crystal, case, functional, remark, result
amorphous Si3N4 surface with 4.3 NH2 nm⁻² and 4.3 NH nm⁻², "RuO4 adsorbed on a full inhibitor layer of trichloro(propyl)silane (bound by Si(nPr)Cl3 + H* → SiC3H7Cl2* + HCl; 2.6 per nm²), lateral cell area: 1.16 nm²", transition-state theory on r²SCAN+rVV10, not checked against measurements; one patch of a glass that a learned potential made; the slab has a lower form; with estimated vibrations, Arrhenius activation energy of molecular desorption (250 °C) 0.34 eV; log10 of the prefactor of molecular desorption in s⁻¹ (250 °C) 15.4; log10 of the rate constant of molecular desorption in s⁻¹ (150 °C) 11.3; log10 of the rate constant of molecular desorption in s⁻¹ (250 °C) 12.1; log10 of the rate constant of molecular desorption in s⁻¹ (350 °C) 12.7
bare W(110) surface, "triethylaluminium adsorbed on a full inhibitor layer of (dimethylamino)trimethylsilane (bound by SiMe3(NMe2) → SiC5H14N* + ½ H2; 2.0 per nm²), less one molecule per cell,, lateral cell area: 1.48 nm²", transition-state theory on optB88-vdW//r²SCAN+rVV10, not checked against measurements; with estimated vibrations, Arrhenius activation energy of molecular desorption (250 °C) 2.33 eV; log10 of the rate constant of molecular desorption in s⁻¹ (150 °C) -7.3; log10 of the rate constant of molecular desorption in s⁻¹ (250 °C) -2.0; log10 of the rate constant of molecular desorption in s⁻¹ (350 °C) 1.6
bare Mo(110) surface, "MoCl5 adsorbed on a full inhibitor layer of trichloro(propyl)silane (bound by Si(nPr)Cl3 → SiC3H7* + 3 Cl*; 2.0 per nm²), less one molecule per cell,, lateral cell area: 1.54 nm²", transition-state theory on r²SCAN+rVV10, "not checked against measurements; the inhibitors move aside, over an unknown barrier; the reference layer relaxed to a lower form; with estimated vibrations", Arrhenius activation energy of molecular desorption (400 °C) 5.36 eV; log10 of the prefactor of molecular desorption in s⁻¹ (400 °C) 18.1; log10 of the rate constant of molecular desorption in s⁻¹ (250 °C) -33.6; log10 of the rate constant of molecular desorption in s⁻¹ (400 °C) -22.1; log10 of the rate constant of molecular desorption in s⁻¹ (550 °C) -14.8
amorphous SiO2 with 4.1 OH per nm², "(cyclopentadienyl)tris(dimethylamido)hafnium adsorbed on a full inhibitor layer of 2,2,6,6-tetramethyl-3,5-heptanedione (enol) (bound by Hthd + OH* → C11H19O2* + H2O; 1.4 per nm²), 1.45 nm² cell", transition-state theory on optB88-vdW//r²SCAN+rVV10, not checked against measurements; one patch of a glass that a learned potential made; the reference layer relaxed to a lower form; the slab has a lower form; with estimated vibrations, Arrhenius activation energy of molecular desorption (250 °C) 1.10 eV; log10 of the rate constant of molecular desorption in s⁻¹ (150 °C) 6.0; log10 of the rate constant of molecular desorption in s⁻¹ (250 °C) 8.5; log10 of the rate constant of molecular desorption in s⁻¹ (350 °C) 10.2
"chlorinated m-HfO2(-111) (2.3 terminal Cl/nm², 6.9 bridging Cl/nm²)", "bis(ethylcyclopentadienyl)ruthenium adsorbed, lateral cell area: 1.31 nm²", transition-state theory on rev-vdW-DF2//r²SCAN+rVV10, not checked against measurements; includes the strain of a crowded layer, Arrhenius activation energy of molecular desorption (250 °C) 0.52 eV; log10 of the rate constant of molecular desorption in s⁻¹ (150 °C) 11.2; log10 of the rate constant of molecular desorption in s⁻¹ (250 °C) 12.4
pristine TiN(100), "benzotriazole adsorbed, lateral cell area: 1.16 nm²", transition-state theory on r²SCAN+rVV10, not checked against measurements, Arrhenius activation energy of molecular desorption (250 °C) 1.59 eV; log10 of the prefactor of molecular desorption in s⁻¹ (250 °C) 18.2; log10 of the rate constant of molecular desorption in s⁻¹ (150 °C) -0.8; log10 of the rate constant of molecular desorption in s⁻¹ (250 °C) 2.8; log10 of the rate constant of molecular desorption in s⁻¹ (350 °C) 5.3; log10 of the rate constant of molecular desorption in s⁻¹ (450 °C) 7.0
bare Ru(0001), "trimethylaluminium adsorbed on a full inhibitor layer of aniline (bound by aniline → C6H6N* + ½ H2; 1.9 per nm²), 1.57 nm² cell", transition-state theory on optB88-vdW//r²SCAN+rVV10, not checked against measurements; with estimated vibrations, Arrhenius activation energy of molecular desorption (250 °C) 1.49 eV; log10 of the rate constant of molecular desorption in s⁻¹ (150 °C) 0.7; log10 of the rate constant of molecular desorption in s⁻¹ (250 °C) 4.1; log10 of the rate constant of molecular desorption in s⁻¹ (350 °C) 6.4
bare Cu(111) surface, "isopropoxodimethylaluminium adsorbed on a full inhibitor layer of acetylacetone (enol) (bound by Hacac → C5H7O2* + ½ H2; 2.7 per nm²), less one molecule per cell,, lateral cell area: 1.48 nm²", transition-state theory on r²SCAN+rVV10, not checked against measurements; with estimated vibrations, Arrhenius activation energy of molecular desorption (250 °C) 1.84 eV; log10 of the prefactor of molecular desorption in s⁻¹ (250 °C) 18.8; log10 of the rate constant of molecular desorption in s⁻¹ (150 °C) -3.2; log10 of the rate constant of molecular desorption in s⁻¹ (250 °C) 1.1; log10 of the rate constant of molecular desorption in s⁻¹ (350 °C) 3.9
clean (001) surface of C54-type TiSi2, "MoCl5 adsorbed on a full inhibitor layer of (dimethylamino)trimethylsilane (bound by SiMe3(NMe2) → SiC3H9* + C2H6N*; 1.3 per nm²), less one molecule per cell,, lateral cell area: 1.57 nm²", transition-state theory on r²SCAN+rVV10, "not checked against measurements; the inhibitors move aside, over an unknown barrier; the slab has a lower form; with estimated vibrations", Arrhenius activation energy of molecular desorption (400 °C) 7.54 eV; log10 of the prefactor of molecular desorption in s⁻¹ (400 °C) 19.4; log10 of the rate constant of molecular desorption in s⁻¹ (250 °C) -53.3; log10 of the rate constant of molecular desorption in s⁻¹ (400 °C) -37.1; log10 of the rate constant of molecular desorption in s⁻¹ (550 °C) -26.8
bare Pt(111), "(1-ethyl-1,4-cyclohexadiene)(ethylbenzene)ruthenium adsorbed, 1.07 nm² cell", transition-state theory on rev-vdW-DF2//r²SCAN+rVV10, this method missed its lab check on desorption; crowded by its periodic images; its electronic state is in doubt; the adsorbed molecule has a nearly broken bond, Arrhenius activation energy of molecular desorption (250 °C) 2.89 eV; log10 of the rate constant of molecular desorption in s⁻¹ (150 °C) -14.1; log10 of the rate constant of molecular desorption in s⁻¹ (250 °C) -7.5; log10 of the rate constant of molecular desorption in s⁻¹ (350 °C) -3.0; log10 of the rate constant of molecular desorption in s⁻¹ (450 °C) 0.2